| compound | space group | functional | result |
|---|---|---|---|
| BiY₄LiS₈ | R3m | r²SCAN shifted to the HSE06 gap with spin–orbit coupling | n(0) 2.41; high-frequency dielectric constant ε_∞ 5.81; index of refraction n for 589 nm light 2.59; Δn (long-wavelength limit) 0.028; refractive-index anisotropy at 589 nm 0.050; energy at which direct absorption first reaches 1 per micrometre 2.74 eV |
| ordered TiI₀.₅Br₀.₅Cl | Pmn2₁ | r²SCAN+U+rVV10 | in-plane electron effective mass 5.5 m0; density-of-states mass of conduction electrons 7.9 m0; effective conduction band density of states (300 K) 5.5e+20 per cm³; E(next same-spin CB) − E(lowest CB) 0.00 eV; hole effective mass m_p* 10 m0; hole effective mass parallel to the layers 7.0 m0 |
| Sn₂Cu₂Ba | I4/mmm | r2SCAN | absolute value of the nuclear quadrupole coupling constant of copper 3.79 MHz; highest ν_NQR(Cu) 1.90 MHz; tin electric field gradient (V_zz) 13.4 ×10²¹ V/m²; asymmetry parameter η of the Sn EFG tensor 0.00 |
| PaSc₂Cs₂Se₆ | C2/m | r²SCAN+rVV10 | bulk modulus K 34 GPa |